Calculated properties

| Formula | Space group | Functional | Result |
|---|---|---|---|
| Co8NiPt | P3m1 | PBEsol | average DOS within approximately ±0.2 eV of the Fermi level 0.849 states/eV per atom; spin polarization ratio near the Fermi energy -61.14 %; maximum atom-resolved spin moment 1.718 μB |
| NiCu | Pm-3m | revTPSS | average DOS within approximately ±0.2 eV of the Fermi level 1.564 states/eV per atom; average band velocity magnitude at E_F 1.859 10⁵ m/s; spin polarization ratio near the Fermi energy -46.73 %; maximum atom-resolved spin moment 0.181 μB |